Relaxed structures from a DFT study of an ordered monolayer of the phosphonic acid C6H2F5O3P (R-PO(OH)2 → RPO3H* + H*, R = pentafluorophenyl, H* on a surface anion) on bare monoclinic HfO2(-111)

They can include metastable forms, forms that only their symmetry keeps from distorting, and reference structures, such as a clean host or a free molecule. Many lattices were held, and may come from another functional. Learned potentials proposed many of the starting structures, and made any amorphous part.

A slab (18 C, 15 F, 6 H, 24 Hf, 57 O and 3 P atoms), relaxed in rev-vdW-DF2 with the first 24 atoms held:
123
Lattice="-11.8704 0 0 -0.6602 -7.3552 0 0 0 36" pbc="T T F"
O -4.606 -4.181 1
O -10.211 -0.504 1
O -1.94 -6.94 1.448
O -7.545 -3.262 1.448
O -8.146 -6.856 1.553
O -1.881 -3.178 1.553
O -4.367 -6.727 1.949
Hf -3.089 -5.049 1.904
O -9.972 -3.049 1.949
Hf -8.694 -1.371 1.904
O -10.76 -5.368 2.135
O -4.494 -1.69 2.135
Hf -8.74 -4.799 2.16
Hf -2.475 -1.122 2.16
Hf -6.28 -7.26 2.445
Hf -11.952 -7.039 2.425
Hf -11.885 -3.583 2.445
Hf -5.687 -3.361 2.425
O -6.705 -5.257 2.943
O -0.44 -1.579 2.943
O -1.231 -5.147 3.154
O -6.836 -1.469 3.154
O -4.018 -4.295 3.492
O -9.623 -0.617 3.492
O -8.799 -4.445 4.131
O -2.537 -0.777 4.129
O -5.89 -7.19 4.502
O -11.498 -3.505 4.509
O -12.299 -7.08 4.736
O -6.031 -3.407 4.748
Hf -0.785 -1.646 5.049
Hf -7.05 -5.327 5.056
O -8.322 -6.929 5.202
O -2.052 -3.261 5.23
Hf -0.938 -5.093 5.298
Hf -6.551 -1.418 5.274
O -2.878 -5.689 5.544
Hf -3.998 -3.885 5.488
Hf -9.611 -0.171 5.473
O -8.48 -1.994 5.565
Hf -4.143 -7.248 5.762
Hf -9.748 -3.569 5.76
O -10.753 -5.523 6.048
O -4.46 -1.865 6.044
O -5.322 -5.448 6.287
O -10.897 -1.741 6.279
O -8.053 -4.486 6.644
O -1.783 -0.803 6.615
O -0.923 -4.664 7.347
O -6.475 -0.945 7.299
O -3.672 -3.911 7.647
O -9.268 -0.104 7.626
O -4.43 -7.265 7.905
O -10.13 -3.655 7.864
Hf -4.819 -1.997 8.108
Hf -11.058 -5.624 8.181
O -12.331 -7.203 8.394
O -6.068 -3.554 8.419
Hf -10.503 -1.652 8.442
Hf -4.981 -5.35 8.498
Hf -1.742 -0.463 8.646
Hf -8.079 -4.129 8.662
O -0.571 -2.212 8.714
O -6.879 -5.972 8.76
Hf -1.869 -3.745 8.92
Hf -7.556 -0.162 8.867
O -8.491 -2.127 9.029
O -3.055 -2.027 9.067
O -9.312 -5.68 9.27
O -2.897 -5.707 9.392
O -12.071 -4.771 9.8
O -5.785 -1.21 9.859
H -2.941 -5.849 10.366
H -6.226 -1.936 10.351
O -10.46 -1.04 10.537
O -5.076 -5.085 10.655
H -11.862 -4.658 10.742
O -1.791 -0.593 10.811
O -7.403 -4.093 10.89
O -1.932 -3.198 11.042
O -8.046 -0.357 10.992
H -4.438 -1.3 11.129
P -6.317 -4.979 11.545
P -9.314 -1.049 11.536
H -7.623 -6.866 11.62
H -8.387 -3.104 11.615
P -2.317 -1.819 11.574
O -3.873 -1.696 11.852
O -6.821 -6.377 12.014
O -9.023 -2.472 12.101
F -12.364 -6.46 12.223
F -11.773 -3.295 12.835
F -3.52 -4.415 12.923
C -9.717 -0.15 13.056
C -11.484 -6.667 13.226
C -5.897 -4.316 13.18
C -1.635 -1.682 13.25
F -8.217 -4.444 13.742
C -4.602 -4.14 13.677
C -0.518 -2.418 13.662
F -3.854 -7.316 13.851
F -7.704 -0.987 14.046
C -6.945 -4.143 14.098
C -8.835 -0.25 14.144
C -2.156 -0.766 14.175
C -11.737 -6.016 14.432
F -0.977 -5.263 14.578
C -11.831 -2.275 14.931
C -4.369 -3.727 14.989
F -10.736 -2.982 15.281
C -9.714 -6.947 15.35
C -6.741 -3.718 15.404
F -3.107 -3.572 15.443
C -10.853 -6.156 15.499
C -1.634 -0.623 15.458
C -5.439 -3.495 15.849
C -0.528 -1.383 15.837
F -7.784 -3.544 16.24
F -2.828 -7.093 16.322
F -8.836 -7.062 16.363
F -11.097 -5.536 16.662
F -5.213 -3.091 17.109
F -11.86 -1.23 17.059

A slab (18 C, 15 F, 6 H, 24 Hf, 57 O and 3 P atoms), relaxed in rev-vdW-DF2 with the first 24 atoms held:
123
Lattice="-4.9449 11.0328 0 -6.2653 -3.6776 0 0 0 36" pbc="T T F"
O -3.946 3.174 1
O -9.551 6.852 1
O -1.28 0.416 1.448
O -6.885 4.093 1.448
O -7.486 0.5 1.553
O -6.825 7.855 1.553
O -3.707 0.628 1.949
Hf -2.428 2.306 1.904
O -9.312 4.306 1.949
Hf -8.034 5.984 1.904
O -4.494 -1.69 2.135
O -3.834 5.665 2.135
Hf -2.475 -1.122 2.16
Hf -8.08 2.556 2.16
Hf -5.62 0.095 2.445
Hf -5.026 3.994 2.425
Hf -4.96 7.45 2.445
Hf -10.631 7.671 2.425
O -6.045 2.098 2.943
O -5.384 9.454 2.943
O -6.836 -1.469 3.154
O -6.176 5.886 3.154
O -3.357 3.061 3.492
O -8.963 6.738 3.492
O -2.526 -0.758 4.132
O -8.147 2.893 4.124
O -5.222 0.175 4.511
O -4.578 7.519 4.497
O -5.372 3.947 4.733
O -6.03 -3.404 4.752
Hf -6.381 2.04 5.051
Hf -5.731 9.379 5.055
O -7.641 0.422 5.236
O -7.006 7.778 5.194
Hf -6.532 -1.413 5.299
Hf -5.899 5.934 5.271
Hf -3.322 3.495 5.486
O -7.835 5.357 5.538
Hf -8.949 7.171 5.477
O -2.2 1.68 5.58
Hf -9.096 3.778 5.742
Hf -3.461 0.103 5.771
O -4.474 -1.836 6.045
O -3.829 5.492 6.03
O -4.618 1.936 6.273
O -10.247 5.574 6.278
O -1.789 -0.841 6.641
O -7.4 2.92 6.594
O -5.845 6.393 7.302
O -6.511 -1.03 7.367
O -8.633 7.229 7.61
O -2.97 3.591 7.695
O -3.765 0.066 7.915
O -9.469 3.631 7.89
Hf -4.202 5.404 8.127
Hf -4.778 -2.011 8.152
Hf -4.315 2.025 8.439
O -5.413 3.814 8.379
Hf -9.884 5.661 8.445
O -11.022 7.459 8.375
O -6.3 1.451 8.46
Hf -7.399 3.321 8.617
Hf -1.748 -0.544 8.701
O -5.554 8.74 8.777
O -7.839 5.253 8.933
Hf -6.916 7.164 8.922
Hf -7.384 -0.122 8.969
O -7.992 8.973 9.257
O -2.307 1.744 9.368
O -2.508 5.29 9.471
O -5.777 -1.217 9.79
O -5.21 6.181 9.809
H -2.268 1.416 10.303
H -2.551 5.534 10.421
O -4.688 1.884 10.509
O -9.823 6.123 10.485
H -5.41 5.639 10.597
H -5.439 -1.031 10.688
O -6.888 3.149 10.679
O -1.544 -0.173 10.831
O -6.909 0.643 11.049
O -7.495 6.948 11.054
P -6.086 1.931 11.188
F -3.308 7.282 11.453
P -8.924 6.651 11.59
H -6.604 7.982 11.835
P -1.943 -0.907 12.119
O -6.109 8.769 12.246
H -4.051 -2.195 12.318
O -3.45 -1.043 12.265
O -9.549 7.863 12.3
C -9.094 4.035 12.645
F -5.556 4.608 12.581
F -2.458 1.972 12.694
C -5.713 2.235 12.934
C -8.772 5.374 12.863
F -2.896 5.441 13.312
C -5.457 3.53 13.404
F -5.774 -0.088 13.495
C -1.36 0.035 13.556
C -8.939 3.059 13.623
C -1.777 1.362 13.702
C -5.552 1.193 13.854
C -8.3 5.701 14.141
F -7.922 6.967 14.426
F -5.167 9.238 14.638
C -5.614 10.513 14.642
C -5.102 3.789 14.724
C -1.551 2.099 14.858
C -8.504 3.422 14.895
F -1.977 3.376 14.962
C -5.151 1.421 15.169
C -8.19 4.756 15.158
F -4.925 5.054 15.154
C -4.937 2.726 15.61
C -0.413 0.205 15.806
C -0.869 1.515 15.923
F -8.339 2.493 15.851
F -4.978 0.39 16.019
F -7.742 5.105 16.379
F -10.951 6.99 16.825
F -4.569 2.957 16.879
F -6.921 -1.467 17.05

A slab (18 C, 15 F, 6 H, 24 Hf, 57 O and 3 P atoms), relaxed in rev-vdW-DF2 with the first 24 atoms held:
123
Lattice="-4.9449 11.0328 0 -6.2653 -3.6776 0 0 0 36" pbc="T T F"
O -3.946 3.174 1
O -9.551 6.852 1
O -1.28 0.416 1.448
O -6.885 4.093 1.448
O -7.486 0.5 1.553
O -6.825 7.855 1.553
O -3.707 0.628 1.949
Hf -2.428 2.306 1.904
O -9.312 4.306 1.949
Hf -8.034 5.984 1.904
O -4.494 -1.69 2.135
O -3.834 5.665 2.135
Hf -2.475 -1.122 2.16
Hf -8.08 2.556 2.16
Hf -5.62 0.095 2.445
Hf -5.026 3.994 2.425
Hf -4.96 7.45 2.445
Hf -10.631 7.671 2.425
O -6.045 2.098 2.943
O -5.384 9.454 2.943
O -6.836 -1.469 3.154
O -6.176 5.886 3.154
O -3.357 3.061 3.492
O -8.963 6.738 3.492
O -2.531 -0.767 4.131
O -8.136 2.922 4.132
O -5.223 0.158 4.5
O -4.568 7.536 4.511
O -6.025 -3.407 4.737
O -5.376 3.961 4.741
Hf -6.384 2.023 5.048
Hf -5.734 9.394 5.066
O -7.66 0.425 5.175
O -7.001 7.779 5.212
Hf -6.543 -1.425 5.26
Hf -5.882 5.951 5.298
Hf -3.35 3.512 5.465
Hf -8.941 7.166 5.488
O -2.21 1.686 5.567
O -7.813 5.356 5.595
Hf -3.472 0.109 5.763
Hf -9.083 3.78 5.773
O -4.463 -1.866 6.064
O -3.833 5.527 6.052
O -4.635 1.922 6.257
O -10.244 5.604 6.296
O -1.789 -0.803 6.645
O -7.397 2.83 6.634
O -6.462 -0.911 7.263
O -5.831 6.439 7.342
O -3.027 3.586 7.567
O -8.585 7.216 7.681
O -3.848 0.039 7.883
O -9.389 3.727 7.914
Hf -4.767 -1.936 8.163
Hf -4.15 5.4 8.176
O -6.07 -3.483 8.328
Hf -4.254 2.027 8.438
O -5.398 3.806 8.384
Hf -9.904 5.716 8.467
Hf -1.791 -0.347 8.701
O -6.19 1.37 8.702
Hf -7.366 3.11 8.669
Hf -7.554 -0.186 8.757
O -5.535 8.854 8.809
Hf -6.832 7.316 8.918
O -2.253 1.677 9.034
O -7.748 5.201 9.193
O -2.389 5.255 9.284
O -7.979 9.085 9.253
O -5.153 6.29 9.792
O -5.938 -1.133 9.89
H -7.556 5.161 10.158
H -6.16 -1.903 10.465
O -9.774 6.306 10.453
O -4.394 2.264 10.563
H -4.916 6.219 10.732
O -1.313 -0.111 10.794
O -6.778 3.202 10.802
O -7.469 7.106 11.043
H -5.842 0.123 11.083
P -5.686 2.311 11.387
F -9.489 3.882 11.511
P -8.945 6.955 11.56
O -6.234 0.855 11.653
H -6.601 8.122 11.868
P -1.767 -0.733 12.1
O -9.549 8.23 12.095
H -3.865 -1.648 12.193
O -3.303 -0.729 12.236
O -6.101 8.876 12.341
F -2.034 2.203 12.443
F -5.674 5.206 12.398
C -9.044 4.369 12.697
C -8.819 5.733 12.897
C -5.296 2.929 13.053
C -5.346 4.295 13.352
F -2.708 5.792 13.42
C -1.131 0.251 13.475
C -1.353 1.634 13.469
C -8.808 3.425 13.689
F -4.771 0.762 13.947
C -4.893 2.092 14.109
C -8.371 6.112 14.169
F -8.095 7.41 14.433
C -7.186 -1.212 14.495
F -7.476 0.104 14.49
C -5.063 4.81 14.612
C -5.395 10.763 14.583
F -5.169 9.439 14.732
F -5.147 6.138 14.838
C -8.39 3.837 14.95
C -8.175 5.194 15.197
C -4.576 2.585 15.374
C -6.229 -3.126 15.6
C -6.464 -1.755 15.558
C -4.667 3.951 15.633
F -8.164 2.929 15.916
F -4.169 1.746 16.345
F -7.741 5.592 16.407
F -6.022 -0.959 16.544
F -10.489 7.373 16.63
F -4.361 4.436 16.844

A slab (18 C, 15 F, 6 H, 24 Hf, 57 O and 3 P atoms), relaxed in rev-vdW-DF2 with the first 24 atoms held:
123
Lattice="-11.8704 0 0 -0.6602 -7.3552 0 0 0 36" pbc="T T F"
O -4.606 -4.181 1
O -10.211 -0.504 1
O -1.94 -6.94 1.448
O -7.545 -3.262 1.448
O -8.146 -6.856 1.553
O -1.881 -3.178 1.553
O -4.367 -6.727 1.949
Hf -3.089 -5.049 1.904
O -9.972 -3.049 1.949
Hf -8.694 -1.371 1.904
O -10.76 -5.368 2.135
O -4.494 -1.69 2.135
Hf -8.74 -4.799 2.16
Hf -2.475 -1.122 2.16
Hf -6.28 -7.26 2.445
Hf -11.952 -7.039 2.425
Hf -11.885 -3.583 2.445
Hf -5.687 -3.361 2.425
O -6.705 -5.257 2.943
O -0.44 -1.579 2.943
O -1.231 -5.147 3.154
O -6.836 -1.469 3.154
O -4.018 -4.295 3.492
O -9.623 -0.617 3.492
O -8.817 -4.456 4.119
O -2.534 -0.813 4.138
O -5.891 -7.207 4.498
O -11.51 -3.494 4.515
O -12.296 -7.091 4.732
O -6.034 -3.409 4.748
Hf -7.051 -5.333 5.034
Hf -0.777 -1.641 5.068
O -8.319 -6.931 5.217
Hf -0.95 -5.109 5.282
O -2.037 -3.265 5.3
Hf -6.556 -1.416 5.298
O -2.89 -5.705 5.476
Hf -4 -3.903 5.481
Hf -9.601 -0.172 5.492
O -8.494 -1.987 5.553
Hf -9.765 -3.558 5.749
Hf -4.136 -7.263 5.754
O -4.45 -1.882 6.03
O -10.785 -5.522 6.051
O -5.311 -5.47 6.247
O -10.888 -1.721 6.329
O -8.064 -4.45 6.567
O -1.739 -0.74 6.64
O -6.493 -0.998 7.332
O -1.014 -4.857 7.368
O -3.686 -3.971 7.646
O -9.261 -0.028 7.692
O -10.135 -3.697 7.849
O -4.454 -7.322 7.886
Hf -4.832 -2.035 8.074
Hf -11.156 -5.65 8.175
Hf -5.031 -5.425 8.445
O -6.057 -3.609 8.367
O -6.994 -5.991 8.489
Hf -10.48 -1.679 8.529
Hf -8.058 -4.093 8.554
O -0.609 -2.281 8.623
O -12.302 -7.276 8.674
Hf -1.759 -0.529 8.693
Hf -1.914 -3.798 8.932
O -8.405 -2.147 8.913
Hf -7.536 -0.2 9.036
O -3.078 -2.063 9.056
O -2.934 -5.769 9.423
O -9.39 -5.55 9.436
O -12.056 -4.715 9.805
O -5.838 -1.387 9.863
H -6.25 -2.174 10.287
H -3.014 -5.877 10.399
H -9.483 -5.653 10.407
H -11.619 -4.11 10.445
O -5.306 -5.544 10.55
O -9.323 -0.369 10.461
O -10.605 -2.434 10.647
O -7.421 -4.174 10.68
O -1.84 -0.769 10.907
O -7.58 -6.692 11.031
O -2.128 -3.351 11.038
H -4.614 -1.427 11.025
P -6.701 -5.465 11.21
P -9.632 -1.529 11.427
H -8.008 -3.079 11.46
P -2.498 -1.972 11.602
F -12.249 -6.612 11.751
O -4.055 -1.796 11.777
O -8.36 -2.246 11.961
C -11.909 -7.172 12.924
F -4.14 -4.834 12.937
C -6.51 -5.193 12.986
F -12.106 -3.561 13.014
C -10.315 -0.862 12.965
F -8.878 -5.446 13.238
C -2.04 -2.019 13.364
C -5.297 -4.915 13.625
C -7.656 -5.238 13.792
C -1.052 -2.883 13.853
F -1.629 -5.749 13.982
F -3.68 -0.371 13.977
C -0.649 -6.67 14.07
C -9.972 -1.342 14.242
C -2.758 -1.296 14.331
F -9.124 -2.375 14.427
C -5.226 -4.717 15.003
C -7.61 -5.052 15.168
C -0.839 -3.079 15.216
C -12.138 -7.15 15.318
C -10.517 -0.799 15.405
F -4.039 -4.463 15.595
F -11.74 -3.919 15.636
C -2.563 -1.474 15.698
C -6.381 -4.791 15.778
F -8.734 -5.11 15.908
C -1.608 -2.385 16.146
F -0.856 -6.68 16.43
F -10.179 -1.295 16.61
F -3.287 -0.765 16.587
F -6.315 -4.606 17.105
F -1.402 -2.558 17.46

A slab (6 C, 5 F, 2 H, 12 Hf, 27 O and 1 P atoms), relaxed in rev-vdW-DF2 with the first 12 atoms held:
53
Lattice="6.2653 3.6776 0 -5.6051 3.6776 0 0 0 36" pbc="T T F"
O -3.946 3.174 1
O 4.985 4.093 1.448
O -1.22 4.177 1.553
Hf -2.428 2.306 1.904
O 2.559 4.306 1.949
O 1.771 1.988 2.135
Hf 3.791 2.556 2.16
Hf 0.645 3.773 2.445
Hf -5.026 3.994 2.425
O 0.221 5.776 2.943
O -0.571 2.208 3.154
O -3.358 3.061 3.492
O 3.72 2.884 4.125
O 1.028 3.829 4.505
O 0.243 0.277 4.738
Hf -0.123 5.708 5.051
Hf -0.279 2.251 5.298
O -1.381 4.098 5.269
O -2.221 1.675 5.507
Hf -3.335 3.475 5.484
Hf 2.785 3.79 5.743
O 1.804 1.811 6.076
O 1.626 5.595 6.257
O 4.497 2.945 6.588
O -0.289 2.583 7.362
O -3.002 3.426 7.686
O 2.485 3.743 7.882
Hf 1.458 1.642 8.158
O -0.029 5.081 8.411
O -5.409 3.766 8.463
Hf 1.918 5.66 8.484
Hf 4.445 3.184 8.629
Hf -1.202 3.566 8.943
O -2.401 5.316 9.2
O -2.311 1.637 9.462
O 0.477 2.49 9.764
H 3.958 5.1 10.422
O 1.503 5.447 10.551
H 0.772 2.735 10.659
O 4.963 3.114 10.718
O -0.75 4.256 11.009
P 0.085 5.531 11.206
F 1.609 3.595 12.851
C 0.421 5.665 12.979
F 4.867 4.063 13.313
C 1.18 4.656 13.584
C 0.005 6.72 13.797
C 1.533 4.688 14.928
C 0.343 6.777 15.149
F 2.27 3.7 15.473
C 1.112 5.761 15.714
F 5.54 4.133 15.91
F 1.445 5.813 17.014

A slab (6 C, 5 F, 2 H, 12 Hf, 27 O and 1 P atoms), relaxed in rev-vdW-DF2 with the first 12 atoms held:
53
Lattice="6.2653 3.6776 0 -5.6051 3.6776 0 0 0 36" pbc="T T F"
O -3.946 3.174 1
O 4.985 4.093 1.448
O -1.22 4.177 1.553
Hf -2.428 2.306 1.904
O 2.559 4.306 1.949
O 1.771 1.988 2.135
Hf 3.791 2.556 2.16
Hf 0.645 3.773 2.445
Hf -5.026 3.994 2.425
O 0.221 5.776 2.943
O -0.571 2.208 3.154
O -3.358 3.061 3.492
O 3.72 2.884 4.124
O 1.028 3.829 4.505
O 0.243 0.277 4.739
Hf -0.123 5.708 5.051
Hf -0.279 2.252 5.298
O -1.381 4.098 5.267
O -2.221 1.675 5.507
Hf -3.334 3.476 5.483
Hf 2.786 3.79 5.743
O 1.804 1.811 6.075
O 1.627 5.595 6.257
O 4.496 2.944 6.589
O -0.29 2.585 7.363
O -3 3.429 7.685
O 2.484 3.743 7.883
Hf 1.46 1.643 8.156
O -0.029 5.082 8.412
O -5.409 3.767 8.457
Hf 1.917 5.662 8.481
Hf 4.445 3.185 8.632
Hf -1.203 3.568 8.946
O -2.402 5.316 9.205
O -2.316 1.64 9.463
O 0.473 2.486 9.761
H 3.932 5.112 10.425
O 1.508 5.45 10.551
H 0.763 2.734 10.655
O 4.969 3.117 10.71
O -0.734 4.259 11.019
P 0.099 5.537 11.21
F 2.749 5.458 12.954
C 0.359 5.747 12.99
F 3.61 2.362 13.252
C 1.603 5.695 13.632
C -0.759 5.986 13.8
C 1.728 5.88 15.009
C -0.66 6.174 15.175
F 2.941 5.83 15.595
C 0.594 6.12 15.783
F 3.844 2.723 15.918
F 0.709 6.297 17.109

A slab (6 C, 5 F, 2 H, 12 Hf, 27 O and 1 P atoms), relaxed in rev-vdW-DF2 with the first 12 atoms held:
53
Lattice="6.2653 3.6776 0 -5.6051 3.6776 0 0 0 36" pbc="T T F"
O -3.946 3.174 1
O 4.985 4.093 1.448
O -1.22 4.177 1.553
Hf -2.428 2.306 1.904
O 2.559 4.306 1.949
O 1.771 1.988 2.135
Hf 3.791 2.556 2.16
Hf 0.645 3.773 2.445
Hf -5.026 3.994 2.425
O 0.221 5.776 2.943
O -0.571 2.208 3.154
O -3.358 3.061 3.492
O 3.727 2.888 4.137
O 1.034 3.854 4.505
O 0.223 0.251 4.744
Hf -0.127 5.701 5.056
O -1.39 4.092 5.231
Hf -0.284 2.248 5.273
O -2.226 1.668 5.532
Hf -3.333 3.487 5.482
Hf 2.79 3.756 5.776
O 1.769 1.813 6.005
O 1.633 5.583 6.295
O 4.483 2.875 6.647
O -0.224 2.65 7.313
O -3.046 3.675 7.664
O 2.37 3.562 7.909
Hf 1.406 1.694 8.15
Hf 1.928 5.62 8.423
O -2.23 1.561 8.589
O -5.412 3.755 8.615
Hf 4.472 3.24 8.692
O -0.056 5.055 8.701
Hf -1.286 3.393 8.933
O -2.47 5.246 9.551
O 0.479 2.553 9.83
H 3.028 1.807 10.496
O 2.119 5.388 10.481
H 0.272 2.082 10.658
O 4.143 3.839 10.794
O -1.881 2.773 10.908
P 3.502 5.198 11.152
F -4.215 3.654 12.61
C 3.135 5.221 12.928
C -3.863 2.63 13.427
F 4.189 3.133 13.468
C 3.476 4.219 13.842
C 2.003 6.393 14.756
F -4.976 3.773 15.194
C 3.092 4.284 15.183
C 2.353 5.372 15.64
F 3.431 3.298 16.037
F 1.981 5.443 16.929
